Simulation summary

cubic TiNiSn(100) deposited on tetragonal ThOTe(001) by r2SCAN+rVV10 → work of separation per unit area 1.77 J/m², shortest interatomic distance across the interface 2.52 angstrom, interface dipole Δ -0.640 eV